Computed values

With RPBE ΔSCF on r2SCAN+rVV10 geometries, we obtain for a surface Ru atom (bonded to H, 6 Al and 4 Ru; level with the adsorbate-free surface's top heavy atom) beside reacted SiMe3(NHSiMe3) (split into C5H16NSi2 (on Ru) and CH3 (on Ru)) on clean RuAl(110) (adsorption density 1.00 nm⁻²) (remark: its lab check passed, but had no case like this; other products may be lower) a core-level Ru 3d5/2 binding-energy shift (relative to the substrate's own line) of -0.16 eV.